formula  space group  theory  result
Sc2MnB2  P4/mbm  DFT (r2SCAN)  modulus of rigidity (G) 106.5 GPa; modulus of elasticity 245 GPa
MnFe2CoPt4  P4/mmm  DFT (r2SCAN)  magnetic moment 0.69 Bohr magnetons per atom